polar-face SiO2/4H-SiC interface model 3, C atom (bonded to 1 F at 1.43 Å and 3 Si at 1.89 Å; bonded to the added F; 0.8 Å into the 4H-SiC from the interface at the C face (000-1) of 4H-SiC) at a C dangling bond (backed by three Si) with added F (charge 0; at the interface at the C face (000-1) of 4H-SiC) in a stack by hybrid DFT (HSE06) (remark: one small model of the interface) => carbon partial atomic charge (IAO scheme, ground state) -0.49 e